First-principles data

HSE06 on r2SCAN geometries predicts that an O atom (bonded to 3 In; to 4 In without the defect; 2.66 Å from the defect) at an O vacancy (charge +2; the missing O was bonded to 3 In; nearest metals In at 2.3 Å, In at 2.3 Å, In at 2.6 Å, In at 3.0 Å and In at 3.5 Å) in amorphous In2O3 (remark: such values missed their lab check; a learned potential made the glass; includes a lasting rearrangement of the glass) has a quadrupole coupling C_Q of ¹⁷O of 5.53 MHz.
HSE06 on r2SCAN geometries predicts that an O atom (neighbours Zn at 1.94 Å (which has 4 O), In at 2.05 Å (4 O), In at 2.10 Å (5 O); 3.28 Å from the defect) at an O vacancy holding one H (charge +1; as H on metal; the missing O was bonded to 1 In and 2 Zn; nearest metals Zn at 1.9 Å, In at 1.9 Å, Zn at 2.4 Å, In at 3.4 Å and In at 3.5 Å) in amorphous In-Zn oxide (In:Zn = 2:1) (remark: such values missed their lab check; a learned potential made the glass; the sign means little, as η is near 1) has a quadrupole coupling C_Q of ¹⁷O of -3.39 MHz and a field-gradient asymmetry η of 0.98.
LAK on r2SCAN geometries gives an O atom (bonded to 3 Ga at 1.83 to 1.87 Å) in amorphous In-Ga-O with In:Ga = 1:5 (pristine, quenched model 8) (remark: such values missed their lab check; a learned potential made the glass) a quadrupole coupling C_Q of ¹⁷O of 5.21 MHz.
HSE06 on r2SCAN geometries gives an O atom (neighbours Ga at 1.93 Å (which has 5 O), Ga at 1.99 Å (5 O), In at 2.26 Å (6 O), In at 2.27 Å (6 O); 1.67 Å from the defect) at an O vacancy (charge +2; the missing O was bonded to 3 Ga; nearest metals Ga at 1.6 Å, Ga at 2.1 Å, Ga at 2.7 Å, Ga at 2.7 Å and In at 3.2 Å) in amorphous InGaZnO4 generated with a cooling rate of 3 K/ps (remark: such values missed their lab check; a learned potential made the glass; includes a lasting rearrangement of the glass) a quadrupole coupling C_Q of ¹⁷O of 3.12 MHz and a field-gradient asymmetry η of 0.57.
r2SCAN with semicore states gives an O atom (bonded to 2 In and 1 Ga at 1.87 to 2.03 Å) in a-In–Ga–Zn–O with cation ratio In:Ga:Zn = 3:1:1 (pristine, quenched model 7) (remark: such values missed their lab check; a learned potential made the glass) a quadrupole coupling C_Q of ¹⁷O of 5.36 MHz.
HSE06 on r2SCAN geometries predicts that an O atom (bonded to 3 Ga; 3.69 Å from the defect) at interstitial H (charge -1; as a hydroxyl; nearest metals Ga at 2.4 Å, Ga at 2.6 Å, Ga at 2.6 Å, Ga at 2.7 Å and Ga at 2.8 Å) in amorphous Ga2O3 (remark: such values missed their lab check; a learned potential made the glass; metals trap two of the electrons; includes a lasting rearrangement of the glass) has a quadrupole coupling C_Q of ¹⁷O of 5.58 MHz.
LAK on r2SCAN geometries predicts that an O atom (bonded to 2 In and 1 Zn at 2.00 to 2.12 Å) in a-In–Ga–Zn–O with cation ratio In:Ga:Zn = 3:2:1 (pristine, quenched model 7) (remark: such values missed their lab check; a learned potential made the glass; the sign means little, as η is near 1) has a quadrupole coupling C_Q of ¹⁷O of -3.48 MHz.
r2SCAN predicts that an O atom (bonded to 3 In and 1 Zn; 3.59 Å from the defect) at an O vacancy holding one H (charge -1; as H on metal; the missing O was bonded to 1 In and 2 Zn; nearest metals Zn at 1.7 Å, Zn at 1.9 Å, In at 2.1 Å, Zn at 3.3 Å and Zn at 3.5 Å) in amorphous In-Zn oxide (In:Zn = 1:1) (remark: such values missed their lab check; a learned potential made the glass; it may ionize in a larger cell; metals trap two of the electrons, and in HSE06 such forms are almost never as stable as charge +1) has a quadrupole coupling C_Q of ¹⁷O of -3.34 MHz and a field-gradient asymmetry η of 0.53.
LAK on r2SCAN geometries gives an O atom (bonded to 2 Ga and 1 Zn; 2.95 Å from the defect) at an O vacancy holding one H (charge +1; as H on metal; the missing O was bonded to 1 In, 1 Ga and 2 Zn; nearest metals Zn at 1.9 Å, Zn at 1.9 Å, In at 2.2 Å, Ga at 2.5 Å and Ga at 3.6 Å) in a-In–Ga–Zn–O with cation ratio In:Ga:Zn = 1:4:1 (remark: such values missed their lab check; a learned potential made the glass) a quadrupole coupling C_Q of ¹⁷O of 3.47 MHz.
HSE06 on r2SCAN geometries gives an O atom (bonded to 3 In and 1 Zn; to 3 In without the defect; 3.28 Å from the defect) at interstitial H (charge +1; as a hydroxyl; nearest metals Ga at 2.5 Å, In at 2.6 Å, Zn at 2.7 Å, In at 2.8 Å and Ga at 2.8 Å) in a-In–Ga–Zn–O with cation ratio In:Ga:Zn = 2:3:1 (remark: such values missed their lab check; a learned potential made the glass) a quadrupole coupling C_Q of ¹⁷O of 1.40 MHz.
LAK on r2SCAN geometries predicts that an O atom (bonded to 2 In, 1 Ga and 1 Zn at 1.87 to 2.49 Å) in amorphous In-Ga-Zn oxide (In:Ga:Zn = 2:1:3) (defect-free, quenched sample 6) (remark: such values missed their lab check; a learned potential made the glass) has a quadrupole coupling C_Q of ¹⁷O of 3.85 MHz.
HSE06 on r2SCAN geometries gives an O atom (bonded to 3 Ga; 3.05 Å from the defect) at an O vacancy with one H 3.4 Å away (charge +1; as H on metal; the missing O was bonded to 1 In and 3 Ga; the metals nearest to the vacant site are Ga at 1.8 Å, Ga at 2.0 Å, Ga at 2.2 Å, In at 2.7 Å and Ga at 3.3 Å) in amorphous In-Ga-O with In:Ga = 1:2 (remark: such values missed their lab check; a learned potential made the glass) a quadrupole coupling C_Q of ¹⁷O of 5.41 MHz.
r2SCAN with semicore states gives an O atom (bonded to 2 Ga and 1 Zn at 1.81 to 2.07 Å) in amorphous Ga-Zn-O with Ga:Zn = 5:1 (pristine, quenched model 8) (remark: such values missed their lab check; a learned potential made the glass) a quadrupole coupling C_Q of ¹⁷O of 4.81 MHz.
LAK on r2SCAN geometries predicts that an O atom (bonded to 3 In and 1 Zn; 3.24 Å from the defect) at an O vacancy (charge 0; the missing O was bonded to 2 In and 2 Zn; nearest metals In at 1.2 Å, Zn at 2.0 Å, In at 2.5 Å, Zn at 2.7 Å and Zn at 3.6 Å) in amorphous In-Zn-O with In:Zn = 1:5 (remark: such values missed their lab check; a learned potential made the glass) has a quadrupole coupling C_Q of ¹⁷O of -2.29 MHz.
LAK on r2SCAN geometries gives an O atom (bonded to 2 In, 1 Ga and 1 Zn; 2.82 Å from the defect) at an O vacancy (charge 0; the missing O was bonded to 2 In, 1 Ga and 1 Zn; nearest metals Zn at 1.5 Å, Ga at 1.6 Å, In at 2.7 Å, In at 2.7 Å and Zn at 3.2 Å) in a-In–Ga–Zn–O with cation ratio In:Ga:Zn = 2:1:2 (remark: such values missed their lab check; a learned potential made the glass) a quadrupole coupling C_Q of ¹⁷O of -2.47 MHz.
r2SCAN predicts that an O atom (bonded to 2 In and 1 Zn; 2.54 Å from the defect) at an O vacancy holding one H (charge +1; as H on metal; the missing O was bonded to 4 In; nearest metals In at 2.0 Å, In at 2.4 Å, In at 2.4 Å, In at 2.9 Å and In at 3.4 Å) in amorphous In-Zn oxide (In:Zn = 5:1) (remark: such values missed their lab check; a learned potential made the glass) has a quadrupole coupling C_Q of ¹⁷O of 6.17 MHz and a field-gradient asymmetry η of 0.34.